{"compound": "iron nickel boride (Fe2NiB2)", "space_group": "P4/mbm", "system": "Al_Fe, site fraction 1/16", "method": "PBEsol+DMFT", "largest long-lived d-shell local moment in the paramagnetic state [μ_B]": 0.927, "maximum instantaneous local moment of a d shell [μ_B]": 1.921}
{"compound": "Hf3WAl8", "space_group": "Cm", "system": "neutral Hf vacancy (next to 12 Al and 4 Hf), 36-atom cell, from the pure elements", "method": "PBEsol", "E_f [eV]": 3.18}
{"compound": "r-TiAl2", "system": "Ag_Al (next to 8 Al and 4 Ti), site fraction 1/16", "method": "LDA", "remark": "doubtful: it includes the strain energy of another functional's geometry", "energy of substitution [eV]": 0.46}
{"compound": "intermetallic MgScPtAu", "space_group": "F-43m", "system": "(110) slab, film thickness 9.2 Å", "method": "r2SCAN", "mean nearest-neighbor separation [Å]": 2.739, "z_max − z_min of the slab's atomic positions [Å]": 7.062, "closest atom–atom distance [Å]": 2.654}
{"compound": "NaCl-type ScS", "method": "MS2", "D(E) averaged from about 0.4 eV below to about 0.4 eV above EF [states/eV per atom]": 0.507}
{"compound": "Sc4N2Te3", "space_group": "Pnma", "system": "Bi_Te (4-fold site), site fraction 1/12", "method": "HSE06", "theoretical largest energy gap near the Fermi level [eV]": 0.944, "theoretical gap between the highest occupied and lowest unoccupied levels [eV]": 0.000}
{"compound": "ZrNH", "space_group": "F-43m", "system": "(110) slab, film thickness 8.8 Å", "method": "HSE06", "theoretical energy band gap [eV]": 2.32}
{"compound": "intermetallic ZrTi2Ni9", "space_group": "R-3m", "method": "r²SCAN+SOC", "cell volume per atom [Å3/atom]": 11.9}
{"compound": "intermetallic LuZn2", "space_group": "Imma", "system": "(110) slab, film thickness 3.7 Å", "method": "r2SCAN", "specific surface energy [J/m2]": 1.56}
{"compound": "Nb2AsP", "space_group": "Cm", "method": "LAK", "D(E) averaged from about 0.4 eV below to about 0.4 eV above EF [states/eV per atom]": 0.232}
{"compound": "In2Ga6AsP3Sb4", "space_group": "Fmm2", "method": "r2SCAN", "CBM effective mass [m₀]": 0.04}
{"compound": "strontium titanium palladium arsenide (Sr2TiPd3As4)", "space_group": "P-4m2", "system": "Ba_Sr, 25% Ba-doped", "method": "r2SCAN", "D(E) averaged from about 0.4 eV below to about 0.4 eV above EF [states/eV per atom]": 0.475}
{"compound": "tantalum platinum silicide (TaPtSi)", "space_group": "Pnma", "method": "r2SCAN", "D(E) averaged from about 0.4 eV below to about 0.4 eV above EF [states/eV per atom]": 0.480}
{"compound": "V2CS", "space_group": "R-3m", "method": "PBEsol", "θD from elastic constants [K]": 706.6}
{"compound": "titanium cobalt sulfide (Ti6CoS2)", "space_group": "P31m", "method": "r²SCAN+rVV10", "D(E) averaged from about 0.4 eV below to about 0.4 eV above EF [states/eV per atom]": 0.671}
{"compound": "intermetallic Au5Ag2Cu", "space_group": "I4/mmm", "method": "PET-OMAD-S (machine-learned potential)", "E_f [eV atom⁻¹]": -0.04}